We ran HSE06 ΔSCF on a Si atom (bonded to 3 Si at 2.32 to 2.36 Å; 2.1 Å from the defect's centre; 4.6 Å into the Si from the interface) at a Si vacancy (charge -2; 3.4 Å into the Si from the interface) in a stack of SiO2 on Si(001) (model 3) (remark: atoms' shifts narrowly missed their lab check; one small model of the interface; the frozen core made Si's shifts 12% too large in test molecules; not converged with the cell's size) and found that its BE(Si 2p) − mean BE(Si 2p inside defect-free Si) is -1.36 eV.
We ran r2SCAN ΔSCF on HSE06 geometries on a Si atom (bonded to 3 C at 1.87 to 2.01 Å; 1.8 Å from the defect's centre; 3.5 Å into the 4H-SiC from the interface at the Si face (0001) of 4H-SiC) at a C vacancy (charge 0; 3.8 Å into the 4H-SiC from the interface at the Si face (0001) of 4H-SiC) in a stack of SiO2/4H-SiC (polar faces) (remark: atoms' shifts narrowly missed their lab check; one small model of the interface; the frozen core made Si's shifts 12% too large in test molecules) and found that its ΔE_B(Si 2p) relative to the same atom in the defect-free system is -0.22 eV.
We ran PBEsol ΔSCF on HSE06 geometries on a Si atom (bonded to 3 O at 1.63 to 1.67 Å and 1 Si at 2.48 Å; 1.3 Å from the defect's centre; 5.3 Å into the amorphous SiO2 from the other interface) at an O vacancy (charge 0; 5.1 Å into the amorphous SiO2 from the interface) in a stack of SiO2 on Si3N4 (remark: atoms' shifts narrowly missed their lab check; one small model of the interface; the frozen core made Si's shifts 12% too large in test molecules; includes this model's interface dipole) and found that its Si 2p BE shift (reference: mean peak position inside the amorphous Si3N4, defect absent) is 1.06 eV, its initial-state component of the Si 2p binding-energy shift, referenced to the average peak position inside the pristine a-Si3N4 is 0.60 eV and its screening contribution to the Si 2p binding-energy shift with respect to the average inside the a-Si3N4 without the defect is 0.46 eV.
When a Si atom (bonded to 4 Si at 2.31 to 2.35 Å; 2.8 Å from the defect's centre; 5.1 Å into the Si from the interface) at interstitial H (charge +1; 5.4 Å into the Si from the interface) in a stack of Si4O5N2 on (001)-oriented Si is calculated with r2SCAN ΔSCF on HSE06 geometries (remark: atoms' shifts narrowly missed their lab check; one small model of the interface; the frozen core made Si's shifts 12% too large in test molecules), the ΔE_B(Si 2p) relative to the same atom in the defect-free system is 0.40 eV.